According to PBEsol+DMFT, La2Co2PbSi in #99 has a largest paramagnetic-state d-shell local moment at long times of 0.796 Bohr magnetons, a largest unscreened (instantaneous) d-shell local moment of 1.567 Bohr magnetons and a mass enhancement m*/m of 2.542. At the DFT-PBEsol level, Mg2LiAg in #225 (on the lattice of Mg2PtAg) shows a density of states within about 0.2 eV of the Fermi energy of 0.323 states/eV per atom, an avg. Fermi velocity v_F of 10.37 10⁵ m/s, an isotropically averaged Drude plasma energy of 7.725 eV and a ρ_0λ averaged over transport directions of 9.079 10⁻¹⁶ Ω m².